First-principles data

Calculations on gaseous Nb(tBu)F4⁻ (doublet, anion of: (tert-butyl)tetrafluoroniobium) with ωB97X-D3(BJ) yield a Hirshfeld charge of the niobium atom of 0.75 e, a t-butyl Hirshfeld charge of -0.35 e, a lowest Hirshfeld partial charge on any F atom of -0.38 e, a highest Hirshfeld charge on any F atom of -0.32 e, a Nb Hirshfeld spin population of 0.83 and a Hirshfeld α−β population summed over the C(CH3)3 ligand of 0.04.